Calculated properties

We ran r²SCAN+rVV10 on one HCl molecule on free-standing monolayer h-BN with a ten-atom hole (two fused rings) whose 8 rim atoms each carry one H (the relaxed defect's two sides differ, and one is called the upper, at the transition state for passing through) and found that its calculated gap between the highest occupied and lowest unoccupied states at Γ for a sheet supercell of 94 atoms is 4.87 eV.